Calculated properties

CdCN2 (R-3m) | PET-OMat-S (machine-learned potential) | average lattice thermal conductivity at 300 K 4.663 W m-1 K-1 | in-plane (⊥ c) lattice thermal conductivity at 300 K 4.056 W m-1 K-1 | κ_ph ∥ c at 300 K 5.877 W m-1 K-1 | direction-averaged lattice contribution to the thermal conductivity at 300 K with every element isotopically pure 4.690 W m-1 K-1
Cd₃Ga₃I₃SeTe₂ (P31m) | rVV10 | lowest optical-branch frequency at the BZ center (negative for an imaginary mode) 31.01 cm-1
KRbAuBr3Cl (Pm) | DFT-HSE06 | volume 36.0 Å³ per atom
Sc2ZrN2 (Immm) | DFT (LDA) | D(E) averaged from about 0.4 eV below to about 0.4 eV above E_F 0.495 states/eV per atom
Hf2ZrVZn2Ga2 (C222) | SOGGA | E_f -0.29 eV per atom
AlN₂Sc (P4̄m2), at 2 GPa | DFT-HSE06 | calculated E_g (direct) 4.204 eV
Mg4CuTl (I422) | DFT-r2SCAN (remark: without LO-TO splitting) | highest-frequency Γ mode without LO–TO splitting 256 cm-1
CaFH₂Rb (P4/mmm) | PET-MAD-S 1.6+D3(BJ) (machine-learned potential) | arithmetic mean of the Voigt and Reuss shear moduli 26.37 GPa | VRH-averaged elastic modulus E 62.35 GPa | elastic modulus C11 65.78 GPa | elastic modulus C12 3.88 GPa | elastic modulus C13 12.21 GPa | elastic modulus C33 121.8 GPa